crystal, symmetry, case, theory, remark, result
HfCoSi, Pnma, "neutral Si-on-Hf antisite, 24-atom cell", DFT-r2SCAN, -, mean outward shift of the defect site's first shell of neighbours -0.025 Å; largest shift of a host atom 0.162 Å
Cd1 Mg1 Se1 Te1, "Cc, no. 9", "(010) surface plane, 17.6 Å thick layer", optB86b-vdW, doubtful: it includes the strain energy of another functional's geometry, surface energy 0.4 J/m²
wolframite-type gallium tantalate, -, "(001) surface plane, 12.4 Å thick layer", DFT (LDA), doubtful: it includes the strain energy of another functional's geometry, surface energy 1.8 J/m²
strontium iridium silicide (SrIrSi), "P4/nmm, no. 129", "(100) surface plane, 10.2 Å thick layer", DFT-r2SCAN, -, work function 3.1 eV